Calculated properties

We ran LDA on monoclinic Rb2NaInI2Cl2 (space group P2/m) (remark: doubtful: the cell and its end members may not have kept one structure) and found that its formation energy referenced to the P2/m phases of Rb2NaInI4 and Rb2NaInCl4 is 48.73 meV/atom.